Simulation summary

Compound, Symmetry, System, Method, Remark, Result
CaY2As2 (100) surface, "P4/mbm, #127", 7.8 Å thin film, sX-LDA, doubtful: the gap is so narrow that the bands may be crossed or inverted, computed minimum vertical band gap 0.130 eV
HfFe4Pd, "F-43m, #216", "neutral V_Hf defect, 24-atom simulation cell", HSE12s, "doubtful: the run may have ended in a false, metastable or unconverged electronic or spin state", density of electronic states g(E) within roughly 0.4 eV on either side of the Fermi level 0.497 states/eV per atom; degree of spin polarisation around E_F -34.33 %; total magnetic moment per cell 45.68 Bohr magnetons; highest spin magnetic moment among all atomic sites 3.298 Bohr magnetons
STO, "R-3c, #167", "neutral V_O defect, relative to the pure elements, supercell of 40 atoms", HSE06, doubtful: it includes the strain energy of another functional's geometry, E_form 5.88 eV
BaAg2SiS2Te2 (100) surface, "C2, #5", 10.7 Å thin film, HSE06, -, computed minimum vertical band gap 2.407 eV
V3Mn2Fe, "P4/mmm, #123", -, r2SCAN, doubtful, magnetic moment per atom 0.19 Bohr magnetons per atom
HfRhPtIn (100) surface, "I-4m2, #119", 6.3 Å thin film, v2-sregTM, -, vacuum work function 4.27 eV
MgZn5S3Se3, "Cm, #8", "P_S defect (next to 2 Mg and 2 Zn), 11.1% P doping", PBEsol, "doubtful: the moment doesn't fit the electron count, so bands are partly filled on this k-mesh", total magnetic moment per cell 0.500 Bohr magnetons; highest spin magnetic moment among all atomic sites 0.146 Bohr magnetons
BaPdTe (110) surface, "I4_1md, #109", 11.4 Å thin film, BEEF-vdW, -, ionization potential (IP) 3.65 eV
InGa3N2Sb2, "R3m, #160", -, r2SCAN, -, density of electronic states g(E) within roughly 0.4 eV on either side of the Fermi level 0.174 states/eV per atom
A15 niobium-germanium, -, "Y_Nb defect, substituted fraction x = 1/24", HSE06, "doubtful: the average over energy may be far from the value at the Fermi level itself, and can even change the other way", density of electronic states g(E) within roughly 0.4 eV on either side of the Fermi level 0.777 states/eV per atom
MgNb2Ir2 (100) surface, "P4/mbm, #127", 11.5 Å thin film, HSE06, -, density of electronic states g(E) within roughly 0.2 eV on either side of the Fermi level 0.639 states/eV per atom
In3Ga3SSe5, -, "Zn_Ga defect (next to 1 In, 2 S and 1 Se) in a sheet, substituted fraction x = 1/9", HSE12, -, computed maximum gap around the Fermi energy 1.464 eV; computed HOMO-LUMO gap 1.093 eV; total magnetic moment per cell 1 Bohr magnetons; highest spin magnetic moment among all atomic sites 0.211 Bohr magnetons
ScZrP2, "P4/mmm, #123", "As_P defect (next to 2 Sc and 4 Zr), substituted fraction x = 1/16", PET-OMAD-S (machine-learned potential), -, substitution energy E_sub 0.48 eV
CsRb2Ag3Bi2, "R-3m, #166", -, PBEsol, -, directional harmonic mean hole mass ⟨1/m_h*⟩⁻¹ 0.518 m_e; G_VRH 9.29 GPa; Young's modulus E in the Hill approximation 23.82 GPa; elastic constant C11 30.11 GPa; elastic constant C12 11.79 GPa; elastic constant C13 12.07 GPa
Mg2La2Sb2N (001) surface, "I4/mmm, #139", 8.0 Å thin film, vdW-DF3-opt2, doubtful: it includes the strain energy of another functional's geometry, surface energy per unit area 0.56 J m-2
Rh2AgSi (110) surface, "P4/mmm, #123", 6.1 Å thin film, r2SCAN+SOC, doubtful: it includes the strain energy of another functional's geometry, surface energy per unit area 1.66 J m-2
Ni3Sb (111) surface, "Pm-3m, #221", 6.4 Å thin film, r2SCAN, "doubtful: the average over energy may be far from the value at the Fermi level itself, and can even change the other way", density of electronic states g(E) within roughly 0.2 eV on either side of the Fermi level 0.778 states/eV per atom
Ga2Al3BAs6, Cm, -, r2SCAN, -, unit-cell parameter a 20.31 Å; lattice parameter b 3.905 Å; cell parameter along the c axis 6.800 Å
TiVCrMn (110) surface, "F-43m, #216", 8.2 Å thin film, r2SCAN-L, -, computed energy band gap 0.00 eV
Ru2ZnAl3, "P4/mmm, #123", -, optB86b-vdW, doubtful: it includes the strain energy of another functional's geometry, E_f -0.50 eV per atom
ZnVAlO4, "Imma, #74", "Mn_V defect, substituted fraction x = 1/4", r2SCAN, -, density of electronic states g(E) within roughly 0.4 eV on either side of the Fermi level 0.169 states/eV per atom; degree of spin polarisation around E_F 99.99 %; total magnetic moment per cell 10 Bohr magnetons; highest spin magnetic moment among all atomic sites 3.491 Bohr magnetons
VHfTaC3, I4mm, "(110) surface, 4.4 Å film", r2SCAN, -, density of electronic states g(E) within roughly 0.2 eV on either side of the Fermi level 0.443 states/eV per atom
AcGaF6, "R-3m, #166", "neutral O_i defect, 24-atom simulation cell", SCAN, -, total magnetic moment per cell 2 Bohr magnetons; highest spin magnetic moment among all atomic sites 1.412 Bohr magnetons
IrAsTe, -, "(010) film, about 12 Å thick, with Se for the outermost Te", GW (G0W0@PBE), -, computed minimum vertical band gap 1.282 eV